Calculated properties

At the revPBE level, orthorhombic K₂PdBrCl₃ [#38] shows an excess enthalpy over a mechanical mixture of P4/mmm K₂PdCl₄ and P4/mmm K₂PdBr₄ of 0.452 meV per atom.